Q: What does DFT-PBEsol give for K2Sn2O3 [I213]?
A: The share of the other modes' expansion at 300 K that stiffening modes cancel, by PBEsol is 0.0 %.

Q: What does DFT-PBEsol give for aluminium monoxycarbide [#33]?
A: The share of the other modes' expansion at 300 K that stiffening modes cancel, by PBEsol is 10 %.